Simulation summary

## CsNa2CuS2 [I4/mmm], (100) surface, 9.9 Å film
HSE results
VBM depth below vacuum: 4.33 eV

## 3R-AlCuO2 (11-20), thickness t = 5.7 Å
HSE results
VBM depth below vacuum: 5.44 eV

## PbS2SeSn2 (110) [Cmc21], thickness t = 17.0 Å
rev-vdW-DF2 results
remark: doubtful: the cells may differ in a second way, such as a distortion that only some of them made, so their differences needn't come from the stated change
VBM depth below vacuum: 4.82 eV

## pyrophyllite dehydroxylate (Al2O11Si4), sheet, 1 layer thick
DFT-LDA results
VBM depth below vacuum: 7.20 eV

## PtSSe, sheet
AM05 results
remark: doubtful
VBM depth below vacuum: 6.26 eV

## triclinic CuO4W (100), thickness t = 13.9 Å
r²SCAN results
remark: not the ground state
VBM depth below vacuum: 5.87 eV

## MgPb2S3 (10-10) [P-3m1], thickness t = 13.8 Å
HISS results
VBM depth below vacuum: 5.29 eV

## BaIn2Te4 (101) [P4/nbm], thickness t = 13.6 Å
GGA-PBEsol results
VBM depth below vacuum: 5.22 eV

## Ba4Br4Ge (110) [C2/m], thickness t = 13.5 Å
GGA-PBEsol results
VBM depth below vacuum: 2.89 eV

## BaF4H2O2Te (100) [Pmn21], thickness t = 8.2 Å
GGA-PBEsol results
VBM depth below vacuum: 6.99 eV

## AuGaS2 [R-3m], (11-20) surface, 5.4 Å film
r2SCAN+D3(BJ) results
remark: doubtful: the cell's symmetry or starting geometry may have kept it from a lower structure
VBM depth below vacuum: 6.06 eV

## BrHHfS [R3m], sheet, 1 layer thick
r2SCAN+D3(BJ) results
remark: doubtful
VBM depth below vacuum: 6.93 eV

## Ba2O4Si (010) [P21/m], thickness t = 8.5 Å
HSE results
VBM depth below vacuum: 6.22 eV

## CeO4Sr2 (010) [Pbam], thickness t = 15.4 Å
GGA-PBEsol results
VBM depth below vacuum: 4.17 eV

## Mg2CdZn2Se5 [I-4m2], (100) surface, 8.2 Å film
PBEsol+D3 results
VBM depth below vacuum: 5.77 eV

## Ag2HgSiSe3Te [Cm], (010) surface, 16.7 Å film
DFT-LDA results
VBM depth below vacuum: 5.76 eV

## CoO6SeSr (11-20) [P312], thickness t = 9.7 Å
HSE results
VBM depth below vacuum: 7.92 eV

## CdS3Zn2 (11-20) [R3m], thickness t = 5.8 Å
HISS results
VBM depth below vacuum: 7.09 eV

## AsGa5P4 (100) [I-4m2], thickness t = 3.9 Å
GGA-PBEsol results
VBM depth below vacuum: 5.37 eV

## BeCN2 (100) [I-4m2], thickness t = 5.9 Å
r²SCAN results
VBM depth below vacuum: 6.28 eV

## S2Se3TeZr3 [Cm], sheet, 2L
r²SCAN results
VBM depth below vacuum: 5.39 eV

## BaZrF6 [Cmme], (110) surface, 9.5 Å film
HSE results
VBM depth below vacuum: 9.87 eV

## powellite (CaMoO4), (001) facet, thickness t = 8.5 Å
HSE results
VBM depth below vacuum: 8.53 eV

## Sn3S4Se2 [C2/m], sheet, 1 layer
r2SCAN+D3(BJ) results
VBM depth below vacuum: 6.49 eV